First-principles data

formula; space group; system; theory; frequency at which the normalised accumulated lattice thermal conductivity for 100 nm crystallites reaches 50% [cm-1]; frequency at which the normalised accumulated lattice thermal conductivity for 100 nm crystallites reaches 90% [cm-1]
Li₆MoN₄; P4₂/nmc; calculated at 600 K; DFT-r2SCAN; 112; 395
Ca₂Ga₂O₂Se₃; P-3m1; calculated at 600 K; r2SCAN+rVV10; 69; 148
Hf₂N₂S; P6₃/mmc; calculated at 600 K; DFT-r2SCAN; 99; 230
Eu₅Ru₂O₁₂; C2/m; calculated at 300 K; DFT-r2SCAN; 77; 258